First-principles data

With r2SCAN, we obtain for orthorhombic Pd-Cu-Hg compound Pd₅CuHg₃ (No. 65) an energy of formation of -0.18 eV per atom.
With r²SCAN+rVV10, we obtain for tetragonal copper gold tantalum telluride Cu₂AuTaTe₄ (No. 111) an energy of formation of -0.27 eV per atom.
With r²SCAN+U, we obtain for tetragonal copper gallium oxide CuGaO₂ (No. 119) an energy of formation of -1.48 eV per atom.
With r²SCAN+rVV10, we obtain for monoclinic sodium bismuth sulfide NaBi₃S₅ (No. 12) an energy of formation of -0.64 eV per atom.
With r²SCAN+rVV10, we obtain for triclinic Ta₂SiTe₄ (No. 2) an energy of formation of -0.45 eV per atom.
With r2SCAN, we obtain for K3BiTe3 (P213) an energy of formation of -0.96 eV per atom.
Calculations on cubic niobium nitride Nb₇N₈ (No. 225) with r2SCAN yield an energy of formation of -1.15 eV per atom.
With r²SCAN+rVV10, we obtain for hexagonal platinum indium arsenide Pt₂InAs (No. 187) an energy of formation of -0.42 eV per atom.
With r2SCAN, we obtain for tetragonal tantalum tungsten molybdenum nitride Ta₂WMo₃N₂ (No. 99) an energy of formation of -0.65 eV per atom.
Calculations on hexagonal lanthanum tantalum oxide LaTa₃O₆ (No. 193) with HSE06 yield an energy of formation of -2.84 eV per atom.
With r2SCAN, we obtain for tetragonal Sc₂Bi₂La₂Sr₃O₇ (No. 139) an energy of formation of -3.01 eV per atom.
Calculations on rhombohedral zinc tin telluride ZnSnTe₂ (No. 160) with HSE06 yield an energy of formation of -0.38 eV per atom.
With r2SCAN, we obtain for Ag2Au3In (R32) an energy of formation of -0.10 eV per atom.
Calculations on orthorhombic thallium copper vanadium oxide TlCuVO₄ (No. 33) with r²SCAN+U yield an energy of formation of -1.61 eV per atom.
With HSE06, we obtain for orthorhombic InCd₂AsS₂ (No. 36) an energy of formation of -0.61 eV per atom.
Calculations on monoclinic lithium aluminum vanadium nitride LiAl₂VN₄ (No. 10) with r2SCAN yield an energy of formation of -1.08 eV per atom.
Calculations on monoclinic iron aluminum boride Fe₃Al₂B₂ (No. 10) with r2SCAN yield an energy of formation of -0.28 eV per atom.
With HSE06, we obtain for monoclinic In₂MgP₁₂N₂₂ (No. 12) an energy of formation of -0.48 eV per atom.
Calculations on tetragonal AuPt₂Zr₂YSb₄ (No. 122) with r2SCAN yield an energy of formation of -0.85 eV per atom.
With r2SCAN, we obtain for ZrCuSiAs-type ZnLaAsO (No. 129) an energy of formation of -2.09 eV per atom.
Calculations on cubic rubidium tin arsenide Rb₂Sn₅As₆ (No. 217) with r²SCAN+rVV10 yield an energy of formation of -0.10 eV per atom.
Calculations on tetragonal barium niobium oxide Ba₂NbO₄ (No. 139) with r2SCAN yield an energy of formation of -3.02 eV per atom.
Calculations on TaO(PO4) (Imm2) with r2SCAN yield an energy of formation of -2.78 eV per atom.
With r2SCAN, we obtain for Mo2SiP (P-6m2) an energy of formation of -0.51 eV per atom.
With r²SCAN+rVV10, we obtain for Li6Zn2In4Ga8Se12S5 (P3m1) an energy of formation of -0.87 eV per atom.
Calculations on rhombohedral ScYO₄H₂ (No. 166) with r2SCAN yield an energy of formation of -2.71 eV per atom.
Calculations on orthorhombic thallium strontium titanium selenide Tl₂SrTiSe₄ (No. 18) with r²SCAN+rVV10 yield an energy of formation of -1.22 eV per atom.
Calculations on Hf3TaBe4Ge4 (P-6m2) with r2SCAN yield an energy of formation of -0.45 eV per atom.
Calculations on trigonal gallium hafnium sulfide Ga₂HfS₄ (No. 156) with r²SCAN+rVV10 yield an energy of formation of -1.21 eV per atom.
With r2SCAN, we obtain for monoclinic Li₂GeO₃ (No. 12) an energy of formation of -2.13 eV per atom.
Calculations on tetragonal W₁₁ReAlSi₂₃Bi₄ (No. 139) with r2SCAN yield an energy of formation of -0.26 eV per atom.
Calculations on trigonal barium magnesium arsenide BaMg₅As₄ (No. 164) with r2SCAN yield an energy of formation of -0.95 eV per atom.